Formula & Symmetry & System & Method & Remark & Result \\
\hline
polar orthorhombic hafnium dioxide & Pca21, no. 29 & Ta on the Hf site (Ta_{Hf}), charge 0, spin 1/2, about C1 symmetry, nucleus: Hf with 7 O at 2.04 to 2.26 Å, 3.38 Å from the atom with the most spin & DFT-HSE06 & the electron may be partly the host's own & net spin on the atom (in its Voronoi cell) 0.006 electrons; net d spin on the atom (in its PAW sphere) 0.005 electrons \\
hafnium zirconate & Pc, no. 7 & complex of Y on the Hf site and C on the O site (Y_{Hf}–C_{O}), polar orthorhombic phase, Hf and Zr in alternate (001) planes, charge 0, spin 1/2, on the O site with 2 Hf and 2 Zr at a mean 2.19 Å, about C1 symmetry, nucleus: O with 1 C at 1.43 Å, 2 Zr at 2.17 to 2.22 Å and 2 Hf at 2.58 to 2.73 Å, 1.43 Å from the atom with the most spin & DFT-HSE06 & this charge is never the stable one & principal ¹⁷O hyperfine value (smallest in size) 5.80 MHz; principal ¹⁷O hyperfine value (middle in size) 7.94 MHz; principal ¹⁷O hyperfine value (largest in size) -49.0 MHz; core-polarization part of the isotropic ¹⁷O hyperfine coupling 14.3 MHz \\
3C-carborundum & - & Ag on the Si site (Ag_{Si}), minimum-energy configuration at every charge state & DFT-HSE06 & the spin is unsure; not checked against measurements & relaxation volume (charge -1, Fermi level at the valence band top) 9.1 Å³; relaxation volume (charge -1, Fermi level at the conduction band bottom) 9.5 Å³; slope of the formation energy with tensile biaxial strain in the (001) plane (charge -1, Fermi level at the valence band top) -176 meV/%; slope of the formation energy with tensile strain under uniaxial stress along [110] (charge -1, Fermi level at the valence band top, minimum over orientations) -117 meV/%; slope of the formation energy with tensile strain under uniaxial stress along [110] (charge -1, Fermi level at the valence band top, maximum over orientations) -68 meV/% \\
Ti→Ru substitution at the coincident-site-lattice interface of C54 TiSi2(001) and TaN(0001) (WC type, Ta-terminated) & - & area per solute 1.38 nm², commensurate at 7:19 surface cells, twist angle of 4.2°, in-plane strains of -1.2% and -1.8% in TaN, lattice axes labelled a < b < c & DFT-r2SCAN & this method missed its lab check; an idealized interface, with no sites tried inside the TaN; the host has moments that may be an artifact; the conductor would break within itself first & Rice-Wang change in the work of separation per solute atom (negative if embrittling) (solute on the TaN fracture surface) 1.28 eV; change in the work of separation per area (solute on the TaN fracture surface) 0.15 J/m² \\
amorphous In-Ga-Zn-O (In:Ga:Zn = 3:2:1) & - & In atom (bonded to 6 O at 2.12 to 2.22 Å), non-defective cell, melt-quench realization 6 & HSE06 on r²SCAN geometries & such values missed their lab check, which had only other elements; a learned potential made the glass & quadrupole coupling C_Q of ¹¹⁵In -86 MHz \\
β-Si3N4(0001) with 6.0 NH2 and 6.0 NH per nm² & - & band of the antisymmetric Si-N stretch of NH bonded to two Si (one mode per cell) at the reacting site after the step N-H* + Si(nPr)(OMe)3 → N-Si(nPr)(OMe)2* + MeOH, 1.5 nm² cell & rev-vdW-DF2 & the product may have lower forms & mean length of the stretching bonds 1.726 Å \\
fluorinated (110)-oriented rutile SnO2 with a surface fluorine concentration of 9.3 atoms nm⁻² & - & reaction Sn* + 4 F* + 3 Hacnac(g) → Sn vacancy + SnF(acnac)3(g) + 3 HF(g) (acnac = 4-iminopent-2-en-2-olate) at a top Sn atom (originally bonded to 5 O and 1 F), surface area of 1.29 nm² per cell & r²SCAN+rVV10 & this method missed its lab check on which materials etch; sensitive to the slab's thickness & overall reaction energy per atom removed 5.71 eV \\
amorphous InGaO_x (In/Ga = 2/1) & - & In atom (with a share of the trapped electrons; neighbours O at 2.11, 2.14, 2.29, 2.37 and 2.38 Å; nearest metal In at 2.89 Å; 1.94 Å from the defect) at an O vacancy (charge 0; the missing O was bonded to 3 In; nearest metals In at 1.6 Å, In at 1.9 Å, In at 2.3 Å, In at 3.3 Å and In at 3.5 Å) & HSE06 ΔSCF on r²SCAN geometries & not checked against measurements; a learned potential made the glass & core-level In 3d binding-energy shift (relative to its element's mean in the defect-free film) -0.47 eV \\